Simulation summary

Calculations on VCo6Ge (P4/mmm) (-1% biaxial strain in the (001) plane) with PBEsol yield a unit-cell edge length a of 3.517 Å, a unit-cell edge length c of 6.898 Å, a crystallographic density D$_x$ of 9.288 g cm⁻³, an average nearest-neighbour interatomic distance of 2.455 Å, a min. Co–1NN distance of 2.447 Å and a longest Co bond length in the first coordination shell of 2.487 Å.

With rev-vdW-DF2, we obtain for rhombohedral Sr$_2$TeCl$_2$ (R$\bar{3}$m) a CBM effective mass of 0.58 m_0.

With r2SCAN, we obtain for monoclinic cobalt diselenide (C2/m) (9 GPa) an electronic density of states near the Fermi level (within about 0.2 eV) of 0.259 states/eV per atom.

With TASK, we obtain for hexagonal RbKNaSb (P$\bar{6}$m2) a CBM effective mass of 0.27 m_0.

Calculations on tetragonal ZnTaNi$_2$ (P4/mmm) with r2SCAN yield a crystallographic density D$_x$ of 11.79 g cm⁻³, an average nearest-neighbour interatomic distance of 2.534 Å, a unit-cell edge length a of 2.752 Å, a unit-cell edge length c of 6.766 Å and an avg. NN distance at the Zn site (8 neighbors) of 2.488 Å.

With optB88-vdW, we obtain for hexagonal LaCo (P6$_3$/mmc) ((0001) plane strained biaxially by +1%) a calculated bandgap of 0.00 eV.

With HSE06, we obtain for monoclinic Pb$_3$ZnSSe$_3$ (Cm) a calculated bandgap of 1.64 eV.

With TM, we obtain for ScTiN2 (P4/mmm) a volume of 10.4 Å3/atom.